formula  symmetry  case  theory  remark  ΔE_sub [eV]
In3GaO6  R3  Sn substituting for In (site 3 of 3), 1 in 12  AM05  doubtful: it includes the strain energy of another functional's geometry  0.50
ordered In0.25Ga0.75P  R3m  Cd atom occupying a Ga lattice site (site 3 of 3), in-plane biaxial strain of +3%, (0001) orientation (pseudocubic {111}), 1-in-12 substitution  PET-OMat-S (machine-learned potential)  -  1.05
CsCl-type ZnLa  Pm-3m  In atom occupying a Zn lattice site, 1-in-16 replacement  PET-OMAD-S (machine-learned potential)  -  -0.35
TiZrCSe  R3m  P atom occupying a Se lattice site, 1-in-7 replacement  PBEsol  -  0.41
H2InCrO4  Pm  Sn atom occupying an In lattice site, 1-in-4 replacement  PBE  -  1.25
Mg2NaKF6  P4/mmm  Cs atom occupying a K lattice site, 1-in-4 replacement  r2SCAN  -  0.76
tetragonal WSi2  -  Al atom occupying a Si lattice site, 1-in-18 replacement  r2SCAN  doubtful: it includes the strain energy of another functional's geometry  0.02
ZnMg2S3  Immm  Ag atom occupying a Zn lattice site, 1-in-5 replacement  PBE  -  1.57
Ti5SnN6  C2/m  Pb substituting for Ti (site 1 of 3), 1 in 10  PBE  -  6.55
ordered Mo0.5W0.5O3  P4mm  Nb atom occupying a Mo lattice site, 1-in-4 replacement  PBE  -  -0.81
AlB6N7  R3  C atom occupying a N lattice site (site 2 of 3), 1-in-28 replacement  rVV10  -  4.14
MoVB4  Pmmm  Ti atom occupying a vanadium lattice site, 1-in-4 replacement  SevenNet-l3i5 (machine-learned potential)  -  -1.23